DFT results

Within LDA, the (11-20) surface of MgTi2C (R3m) (4.6 Å film) is found to have a work function of 3.32 eV.

Within LDA, a Mg dopant on an In site (MgIn) (site 4 of 4) in In2O5Si (No. 2) (substitution level 1/8) (remark: doubtful: it includes the strain energy of another functional's geometry) is found to have a substitution energy of -0.58 eV.

Within r2SCAN, Cd4S4SeSn(11-20) (No. 160) (3.9 Å thick) is found to have an electron affinity of 3.56 eV.

Within r2SCAN, Ag2Nb3(110) (No. 139) (4.7 Å thick) is found to have a surface energy of 1.69 J/m2.

Within PBEsol, a Sn dopant on an In site (SnIn) in AlInN6Sc4 (No. 156) (substitution level 1/4) is found to have a computed widest gap near the Fermi level of 0.551 eV and a computed gap between filled and empty levels of 0.000 eV.

FeMnSi2(100) (No. 4) (13.3 Å thick) was studied in vdW-DF2, where its net magnetic moment equals 0.43 μB/atom.

CoIn5(100) (No. 140) (6.9 Å thick) was studied in PBEsol, where its computed band gap equals 0.00 eV.

Within LDA, a neutral Si-site vacancy (VSi) in MnSe4SiTl2 (No. 121) (supercell size: 32 atoms, reference: pure elements) (remark: not the ground state; doubtful: it includes the strain energy of another functional's geometry) is found to have a formation energy of 3.06 eV.

Ag3Al4CuO8 (No. 166) was studied in LDA, where its mean electron effective mass equals 0.54 m_e.

Within MACE-MPA-0 (machine-learned potential), CdCl2OPb(001) (No. 14) (8.9 Å thick) is found to have a surface energy of 0.40 J/m2.

GaHfSc2 (No. 123) was studied in r2SCAN+SOC, where its computed band gap equals 0.00 eV.

Within MACE-MPA-0 (machine-learned potential), a Zn dopant on a Ta site (ZnTa) in tantalum diboride (No. 164) (substitution level 1/18) is found to have a substitution energy of 2.90 eV.

Al8FeRu3Ti4 (No. 215) was studied in SCAN (remark: doubtful: it includes the strain energy of another functional's geometry), where its energy of mixing from TiRuAl2 and TiFeAl2 in the F-43m structure equals 0.592 meV/atom.

A Hg dopant on a Ga site (HgGa) (site 3 of 3) in AgGa4Ir3Sr2 (No. 21) (substitution level 1/12) was studied in SOGGA, where its density of states within about 0.4 eV of the Fermi level equals 0.456 states/eV per atom.

The (110) surface of AuO (P21/c) (10.9 Å film) was studied in LDA (remark: doubtful: it includes the strain energy of another functional's geometry), where its surface energy equals 1.24 J/m2.

Within HSE06, AsAuCuK4P (No. 8) is found to have a computed band gap of 1.71 eV.